DFT results

reaction N2H4* + O* → NH2NH* + OH* on the Mo(110) surface
functional: harmonic transition-state theory on rev-vdW-DF2
remark: this method missed its lab check on barriers; the barrier may be too low, as DFT didn't follow the whole path
log₁₀(k_1/s⁻¹), forward step, per site with θ = 1 for each adsorbed reactant, T = 200 °C: 6.7
log₁₀(k_1/s⁻¹), forward step, per site with θ = 1 for each adsorbed reactant, T = 300 °C: 7.7
log₁₀(k_1/s⁻¹), forward step, per site with θ = 1 for each adsorbed reactant, T = 400 °C: 8.5
log10 k_b (s⁻¹ per site, unit coverages) at 300 °C: 6.6

elementary step WO2Cl2(ads) + H(ads) → WO2Cl(ads) + HCl(ads) on tetragonal WSi2(112) with Si termination
functional: harmonic transition-state theory on RPBE//rev-vdW-DF2
log₁₀(k_1/s⁻¹), forward step, per site with θ = 1 for each adsorbed reactant, T = 200 °C: -6.3
log₁₀(k_1/s⁻¹), forward step, per site with θ = 1 for each adsorbed reactant, T = 300 °C: -2.9
log₁₀(k_1/s⁻¹), forward step, per site with θ = 1 for each adsorbed reactant, T = 400 °C: -0.5
log10 k_b (s⁻¹ per site, unit coverages) at 300 °C: 1.9

reaction Ru(cyclo[C(CHCH3)CHCHCHCH])* → Ru* + cyclo[C(CHCH3)CHCHCHCH]* on Al-terminated RuAl(100) precovered with 7.4 Al per nm², 1.07 nm² surface supercell
functional: harmonic transition-state theory on rev-vdW-DF2
remark: this method missed its lab check on clean surfaces' barriers; a lower path, on which other bonds change too, may exist; only an estimate, as no saddle converged
log10 of the forward rate coefficient in s⁻¹ at 200 °C: -8.5
log10 of the forward rate coefficient in s⁻¹ at 300 °C: -4.7
log10 of the forward rate coefficient in s⁻¹ at 400 °C: -2.0

elementary step *SiHN(C(CH3)(NCH(CH3)2))(CH(CH3)2) → *SiN(C(CH3)(NCH(CH3)2))(CH(CH3)2) + *H on the Ni/Si termination of NiSi(111)
functional: harmonic transition-state theory on RPBE//rev-vdW-DF2
remark: the surface itself rearranges
log10 of the forward rate coefficient in s⁻¹ at 200 °C: 12.9
log10 of the forward rate coefficient in s⁻¹ at 300 °C: 12.9
log10 of the forward rate coefficient in s⁻¹ at 400 °C: 13.0
log10 k_b (s⁻¹ per site, unit coverages) at 300 °C: 5.0

surface reaction Rh(C2H4)2_ads → Rh(C2H4)_ads + C2H4_ads at the Al/Rh-terminated (110) surface of RhAl
functional: harmonic transition-state theory on RPBE//rev-vdW-DF2
log10 of the forward rate coefficient in s⁻¹ at 200 °C: 1.7
log10 of the forward rate coefficient in s⁻¹ at 300 °C: 3.6
log10 of the forward rate coefficient in s⁻¹ at 400 °C: 4.9
log10 k_b (s⁻¹ per site, unit coverages) at 300 °C: 2.7

dissociation of adsorbed CH3CNHCH2 into adsorbed CH3CNHCH and H on Ir(111)
functional: harmonic transition-state theory on optB88-vdW//rev-vdW-DF2
remark: the same calculation in rev-vdW-DF2 missed its lab check on barriers
log10 of the forward rate coefficient in s⁻¹ at 200 °C: 7.6
log10 of the forward rate coefficient in s⁻¹ at 300 °C: 8.5
log10 of the forward rate coefficient in s⁻¹ at 400 °C: 9.1
log10 k_b (s⁻¹ per site, unit coverages) at 300 °C: 6.4

reaction Ru(dmbd)(CO)3* + O* → Ru(CH3C(CH)C(CH2)CH3)(CO)3* + OH* on Ru(0001) precovered with 5.0 O per nm², 1.59 nm² cell, dmbd: 2,3-dimethylbutadiene
functional: harmonic transition-state theory on r2SCAN+rVV10//rev-vdW-DF2
remark: the same calculation in rev-vdW-DF2 missed its lab check on clean surfaces' barriers; may be too fast, as any rise to the separated fragments isn't counted
log₁₀(k_1/s⁻¹), forward step, per site with θ = 1 for each adsorbed reactant, T = 200 °C: -1.9
log₁₀(k_1/s⁻¹), forward step, per site with θ = 1 for each adsorbed reactant, T = 300 °C: 0.9
log₁₀(k_1/s⁻¹), forward step, per site with θ = 1 for each adsorbed reactant, T = 400 °C: 2.8

the reaction CHCHCHC* → CCHCHC* + H* on Rh(111)
functional: harmonic transition-state theory on r2SCAN+rVV10//rev-vdW-DF2
remark: the same calculation in rev-vdW-DF2 missed its lab check on barriers; the slab's lower magnetic state isn't used
log10 of the forward rate coefficient in s⁻¹ at 200 °C: 11.0
log10 of the forward rate coefficient in s⁻¹ at 300 °C: 11.4
log10 of the forward rate coefficient in s⁻¹ at 400 °C: 11.7
log10 k_b (s⁻¹ per site, unit coverages) at 300 °C: 7.8

reaction Ni(PF3)* → Ni* + PF3* on Al/Ni-terminated NiAl(110)
functional: harmonic transition-state theory on optB88-vdW//rev-vdW-DF2
remark: the same calculation in rev-vdW-DF2 missed its lab check on barriers; an earlier saddle may be higher; the saddle is mainly another motion than the bond's breaking
log10 of the forward rate coefficient in s⁻¹ at 200 °C: 3.3
log10 of the forward rate coefficient in s⁻¹ at 300 °C: 4.9
log10 of the forward rate coefficient in s⁻¹ at 400 °C: 5.9
log10 k_b (s⁻¹ per site, unit coverages) at 300 °C: 8.5

*SiF3 → *SiF2 + *F on the Co/Si-terminated CoSi(100) facet
functional: harmonic transition-state theory on RPBE//rev-vdW-DF2
log10 of the forward rate coefficient in s⁻¹ at 200 °C: 4.1
log10 of the forward rate coefficient in s⁻¹ at 300 °C: 5.6
log10 of the forward rate coefficient in s⁻¹ at 400 °C: 6.6
log10 k_b (s⁻¹ per site, unit coverages) at 300 °C: 9.6

reaction TiCl* + H* → Ti* + HCl* on Al-terminated γ-TiAl(110)
functional: harmonic transition-state theory on RPBE//rev-vdW-DF2
log₁₀(k_1/s⁻¹), forward step, per site with θ = 1 for each adsorbed reactant, T = 200 °C: -11.8
log₁₀(k_1/s⁻¹), forward step, per site with θ = 1 for each adsorbed reactant, T = 300 °C: -7.3
log₁₀(k_1/s⁻¹), forward step, per site with θ = 1 for each adsorbed reactant, T = 400 °C: -4.2
log10 k_b (s⁻¹ per site, unit coverages) at 300 °C: 12.9

*HCHO → *HCO + *H on the Al/Sc-terminated Al3Sc(111) facet
functional: harmonic transition-state theory on r2SCAN+rVV10//rev-vdW-DF2
remark: the same calculation in rev-vdW-DF2 missed its lab check on barriers
log10 of the forward rate coefficient in s⁻¹ at 200 °C: 3.7
log10 of the forward rate coefficient in s⁻¹ at 300 °C: 5.4
log10 of the forward rate coefficient in s⁻¹ at 400 °C: 6.5
log10 k_b (s⁻¹ per site, unit coverages) at 300 °C: 8.0
log10 of the reactive sticking coefficient at 300 °C: 0.0

reaction Al(CH3CH(CH2)CH3)2(acac)* → Al(CH3CH(CH2)CH3)2* + acac* on Al-terminated θ-CuAl2(001), acac: acetylacetonate
functional: harmonic transition-state theory on RPBE//rev-vdW-DF2
remark: DFT didn't follow the whole path
log10 of the forward rate coefficient in s⁻¹ at 200 °C: 1.0
log10 of the forward rate coefficient in s⁻¹ at 300 °C: 3.3
log10 of the forward rate coefficient in s⁻¹ at 400 °C: 5.0
log10 of the reactive sticking coefficient at 300 °C: -18.8

reaction cyclo[CH(SiH)CHCHCHCH]* → cyclo[CH(Si)CHCHCHCH]* + H* on Si-terminated NbSi2(10-12)
functional: harmonic transition-state theory on RPBE//rev-vdW-DF2
log10 of the forward rate coefficient in s⁻¹ at 200 °C: 13.0
log10 of the forward rate coefficient in s⁻¹ at 300 °C: 13.1
log10 of the forward rate coefficient in s⁻¹ at 400 °C: 13.1
log10 k_b (s⁻¹ per site, unit coverages) at 300 °C: 9.7

CH3OH* → CH2OH* + H* on the Si-terminated CoSi2(111) surface
functional: harmonic transition-state theory on r2SCAN+rVV10//rev-vdW-DF2
remark: the same calculation in rev-vdW-DF2 missed its lab check on barriers
log10 of the forward rate coefficient in s⁻¹ at 200 °C: -0.2
log10 of the forward rate coefficient in s⁻¹ at 300 °C: 1.9
log10 of the forward rate coefficient in s⁻¹ at 400 °C: 3.3
log10 k_b (s⁻¹ per site, unit coverages) at 300 °C: 1.9
log10 of the reactive sticking coefficient at 300 °C: -8.5

cleavage of adsorbed CNH2 into adsorbed CNH and one H adatom on the Si-terminated (021) face of TiSi2 in the C49 structure (lattice constants ordered a < c < b)
functional: harmonic transition-state theory on optB88-vdW//rev-vdW-DF2
remark: the same calculation in rev-vdW-DF2 missed its lab check on barriers
log10 of the forward rate coefficient in s⁻¹ at 200 °C: 4.4
log10 of the forward rate coefficient in s⁻¹ at 300 °C: 6.0
log10 of the forward rate coefficient in s⁻¹ at 400 °C: 7.1
log10 k_b (s⁻¹ per site, unit coverages) at 300 °C: 3.3

splitting of surface-bound CH3NCH2 into surface-bound CH3NCH and one hydrogen adatom on the (001) face of beta-Mo2N terminated by molybdenum and nitrogen
functional: harmonic transition-state theory on optB88-vdW//rev-vdW-DF2
remark: the same calculation in rev-vdW-DF2 missed its lab check on barriers
log10 of the forward rate coefficient in s⁻¹ at 200 °C: 9.9
log10 of the forward rate coefficient in s⁻¹ at 300 °C: 10.5
log10 of the forward rate coefficient in s⁻¹ at 400 °C: 10.9
log10 k_b (s⁻¹ per site, unit coverages) at 300 °C: 8.9
log10 of the reactive sticking coefficient at 300 °C: 0.0

MoCl3* → MoCl2* + Cl* on the Si-terminated Mo3Si(110) surface
functional: harmonic transition-state theory on RPBE//rev-vdW-DF2
remark: no saddle was found on the path
log10 of the forward rate coefficient in s⁻¹ at 200 °C: 11.2
log10 of the forward rate coefficient in s⁻¹ at 300 °C: 11.6
log10 of the forward rate coefficient in s⁻¹ at 400 °C: 12.0
log10 k_b (s⁻¹ per site, unit coverages) at 300 °C: 11.1

surface reaction CCCHCCC_ads → CCHCC_ads + C2_ads at the Al/Ir-terminated (110) surface of IrAl
functional: harmonic transition-state theory on rev-vdW-DF2
remark: this method missed its lab check on barriers
log10 of the forward rate coefficient in s⁻¹ at 200 °C: -2.1
log10 of the forward rate coefficient in s⁻¹ at 300 °C: 0.5
log10 of the forward rate coefficient in s⁻¹ at 400 °C: 2.3
log10 k_b (s⁻¹ per site, unit coverages) at 300 °C: 1.1

the reaction NH* + O* → OH* + N* on Ru/Si-terminated CsCl-type RuSi(110)
functional: harmonic transition-state theory on RPBE//rev-vdW-DF2
log₁₀(k_1/s⁻¹), forward step, per site with θ = 1 for each adsorbed reactant, T = 200 °C: 2.6
log₁₀(k_1/s⁻¹), forward step, per site with θ = 1 for each adsorbed reactant, T = 300 °C: 4.5
log₁₀(k_1/s⁻¹), forward step, per site with θ = 1 for each adsorbed reactant, T = 400 °C: 5.8
log10 k_b (s⁻¹ per site, unit coverages) at 300 °C: 6.3

SiHF3* → SiF3* + H* on the Si-terminated tetragonal MoSi2(112) surface
functional: harmonic transition-state theory on optB88-vdW//rev-vdW-DF2
remark: the same calculation in rev-vdW-DF2 missed its lab check on barriers
log10 of the forward rate coefficient in s⁻¹ at 200 °C: 4.9
log10 of the forward rate coefficient in s⁻¹ at 300 °C: 6.1
log10 of the forward rate coefficient in s⁻¹ at 400 °C: 6.9
log10 k_b (s⁻¹ per site, unit coverages) at 300 °C: -1.8
log10 of the reactive sticking coefficient at 300 °C: -6.7

scission of surface-bound HCOOH into surface-bound HCO and OH on W(110)
functional: harmonic transition-state theory on RPBE//rev-vdW-DF2
log10 of the forward rate coefficient in s⁻¹ at 200 °C: 11.5
log10 of the forward rate coefficient in s⁻¹ at 300 °C: 11.9
log10 of the forward rate coefficient in s⁻¹ at 400 °C: 12.1
log10 k_b (s⁻¹ per site, unit coverages) at 300 °C: -1.2
log10 of the reactive sticking coefficient at 300 °C: -0.1

dissociation of adsorbed BCl3 into adsorbed BCl2 and Cl on Ni(111)
functional: harmonic transition-state theory on RPBE//rev-vdW-DF2
remark: the reactant is unbound in this method, so this means little
log10 of the forward rate coefficient in s⁻¹ at 200 °C: 11.7
log10 of the forward rate coefficient in s⁻¹ at 300 °C: 11.9
log10 of the forward rate coefficient in s⁻¹ at 400 °C: 12.0

reaction Ti(N(CH3)2)2(NH3)Cl* → Ti(N(CH3)2)2(NH2)Cl* + H* on N/Ti-terminated TiN(100)
functional: harmonic transition-state theory on RPBE//rev-vdW-DF2
log10 of the forward rate coefficient in s⁻¹ at 200 °C: 2.6
log10 of the forward rate coefficient in s⁻¹ at 300 °C: 4.1
log10 of the forward rate coefficient in s⁻¹ at 400 °C: 5.2
log10 k_b (s⁻¹ per site, unit coverages) at 300 °C: 1.1

the reaction Ta(N(CH3)2)5* + H* → Ta(N(CH3)2)4* + HN(CH3)2* on Al-terminated Al3Ta(110)
functional: harmonic transition-state theory on optB88-vdW//rev-vdW-DF2
remark: the same calculation in rev-vdW-DF2 missed its lab check on barriers; the saddle is only one stage's, and another may be higher; a lower minimum lies just before the saddle; DFT didn't follow the whole path
log₁₀(k_1/s⁻¹), forward step, per site with θ = 1 for each adsorbed reactant, T = 200 °C: 3.1
log₁₀(k_1/s⁻¹), forward step, per site with θ = 1 for each adsorbed reactant, T = 300 °C: 4.7
log₁₀(k_1/s⁻¹), forward step, per site with θ = 1 for each adsorbed reactant, T = 400 °C: 5.9